When monoclinic Zn3Ga in P21/m is calculated with r²SCAN, the Re εr at 633 nm wavelength is -19 and the imaginary permittivity ε″ at 633 nm is 40.

When HfTiSnC in P-3m1 is calculated with r²SCAN, the Re εr at 633 nm wavelength is 4.5 and the imaginary permittivity ε″ at 633 nm is 17.

When orthorhombic SrAg2Au in Cmcm is calculated with r²SCAN, the Re εr at 633 nm wavelength is -9.2 and the imaginary permittivity ε″ at 633 nm is 14.

When tetragonal TiCoPt2 in I4/mmm is calculated with r²SCAN, the Re εr at 633 nm wavelength is 15 and the imaginary permittivity ε″ at 633 nm is 34.

When tetragonal CoNiAs in P4/nmm is calculated with r²SCAN, the Re εr at 633 nm wavelength is -2.2 and the imaginary permittivity ε″ at 633 nm is 22.

We ran r²SCAN on Au8GaSb2 in C2/m and found that its Re εr at 633 nm wavelength is -15 and its imaginary permittivity ε″ at 633 nm is 21.

We ran r²SCAN on SrGaSn in P63/mmc and found that its Re εr at 633 nm wavelength is 10 and its imaginary permittivity ε″ at 633 nm is 22.

When cubic Sc4Pd7Ge6 in Im-3m is calculated with r²SCAN, the Re εr at 633 nm wavelength is -4.9 and the imaginary permittivity ε″ at 633 nm is 16.

We ran r²SCAN on orthorhombic Mg3RhIn in Cmcm and found that its Re εr at 633 nm wavelength is -6.8 and its imaginary permittivity ε″ at 633 nm is 17.

When ZrIrSn in P-62c is calculated with r²SCAN, the Re εr at 633 nm wavelength is 16 and the imaginary permittivity ε″ at 633 nm is 25.

When tetragonal LaScAu4 in P4/mmm is calculated with r²SCAN, the Re εr at 633 nm wavelength is -0.95 and the imaginary permittivity ε″ at 633 nm is 12.

When monoclinic Cu6ZnGa2 in C2/m is calculated with r²SCAN, the Re εr at 633 nm wavelength is -14 and the imaginary permittivity ε″ at 633 nm is 12.

When tetragonal LaCu4In8 in I4/mmm is calculated with r²SCAN, the Re εr at 633 nm wavelength is -20 and the imaginary permittivity ε″ at 633 nm is 28.

We ran r²SCAN on Pt4GaSb in P4/mmm and found that its Re εr at 633 nm wavelength is -5.6 and its imaginary permittivity ε″ at 633 nm is 17.

When hexagonal ZrTc2 in P63/mmc is calculated with r²SCAN, the Re εr at 633 nm wavelength is -9.4 and the imaginary permittivity ε″ at 633 nm is 36.

When SrMnAsO6 in P312 is calculated with r2SCAN+U, the Re εr at 633 nm wavelength is 3.0 and the imaginary permittivity ε″ at 633 nm is 0.29.